{"compound": "4H-SiC", "space_group": "P63mc", "system": "interstitial Ti, 4H polytype, charge +1, spin 3/2, about C3v symmetry, nucleus: C with 4 Si at 1.84 to 1.98 Å and 1 Ti at 2.12 Å, 2.12 Å from the atom with the most spin, mean of 3 alike", "method": "hybrid DFT (HSE06)", "¹³C hyperfine tensor eigenvalue with the smallest absolute value [MHz]": -0.60, "intermediate-magnitude principal value of the ¹³C hyperfine tensor [MHz]": -1.39, "principal ¹³C hyperfine coupling constant of largest magnitude [MHz]": -4.71, "core polarisation term of the ¹³C isotropic HFCC [MHz]": -3.57}